Calculations on LiVOsPb (space group F-43m) with DFT (PBEsol) yield a lowest zone-centre optic mode frequency (negative when imaginary) of 157.7 1/cm. With HSE12s, we obtain for zirconium disilicide (space group P6/mmm) an electronic DOS in a window of about ±0.2 eV centered on the Fermi energy of 0.437 states/eV per atom and a ⟨v_F⟩ of 8.685 10⁵ m/s. Calculations on Y6InAgZn4 (space group I4/mmm) with hybrid DFT (HSE06) yield a calculated E_gap of 0.00 eV. Calculations on 4H-gallium monoselenide with PET-OMat-S+D3(BJ) (machine-learned potential) (remark: without LO-TO splitting) yield a highest-frequency Γ mode without LO–TO splitting of 300 1/cm. Experiment gives GaSe (ε, P-6m2) a highest zone-centre phonon of 308 cm⁻¹ (298 K, A1' mode, Raman). With DFT (PBEsol), we obtain for AgNiP (space group F-43m) a lowest zone-centre optic mode frequency (negative when imaginary) of 153.9 1/cm. Calculations on zinc diphosphide (space group Pna21) with PET-MAD-S 1.6 (machine-learned potential) (remark: without LO-TO splitting) yield a highest-frequency Γ mode without LO–TO splitting of 455 1/cm. Calculations on MgHgZnCdTe4 (space group Cm) (biaxial ε_∥ = -2%, (010) plane) with DFT (PBEsol) yield a strain-induced change in total energy of 5.072 meV per atom and a mean in-plane normal stress in the tension-positive convention of -1.216 GPa. With MACE-MPA-0+D3(BJ) (machine-learned potential), we obtain for Ca4N2ClI (space group P-6m2) (at 4 GPa) (remark: without LO-TO splitting) a highest-frequency Γ mode without LO–TO splitting of 458 1/cm.